Calculated properties

[PBEsol] B2 La1 Sc1 Te6 [R-3, rhombohedral]: average volume per atom = 31.2 Å^3/atom
[MACE-MPA-0 (machine-learned potential)] C2 Hf1 Nb1 [R-3m, rhombohedral]: average volume per atom = 11.9 Å^3/atom